DFT results

A Zr atom (in C6H17N2OZr; bonded to 2 N and O, and to 2 O of the surface) of the adsorbed product of the step O-Zr(NEtMe)3* + H2O → O-Zr(NEtMe)2(OH)* + HNEtMe (earlier: Zr(NEtMe)4 binds at O-H and loses NEtMe as HNEtMe) on hydroxylated monoclinic ZrO2(-111), with 4.5 bridging OH per nm² (coverage 0.75 per nm²) was studied in r2SCAN on r2SCAN+rVV10 geometries (remark: the product may have lower forms), where its initial-state Bader charge of Zr (no core hole) equals 2.48 e, its QTAIM charge of Zr in the presence of the core hole, including the hole's charge equals 2.45 e and its change in adsorbate Bader electron population from the ground state to the core-hole state (overestimates electron transfer) equals 0.42.